substrate-free ZrO2 film 6 cation layers thick, cut parallel to the (101) plane of the tetragonal P42/nmc crystal, indexed on a 3.6 × 3.6 × 5.2 Å cell, with 2 H2O taken up on each face, doped with 1 Si for Zr per 45 Å² cell, dopants in the second cation layer
functional: r2SCAN+rVV10
remark: not checked against measurements
mean doping-induced bond-vector change in cation layer 1 from the dopant-side face: 0.54 angstrom
mean doping-induced bond-vector change in cation layer 2 from the dopant-side face: 0.34 angstrom
mean doping-induced bond-vector change in cation layer 3 from the dopant-side face: 0.18 angstrom
mean doping-induced bond-vector change in cation layer 4 from the dopant-side face: 0.06 angstrom
mean doping-induced bond-vector change in cation layer 5 from the dopant-side face: 0.02 angstrom
mean doping-induced bond-vector change in cation layer 6 from the dopant-side face: 0.02 angstrom